First-principles data

compound & symmetry & method & theoretical energy band gap [eV] \\
\hline
CrRh$_{2}$ & Cmcm, #63 & PBEsol & 0.0 \\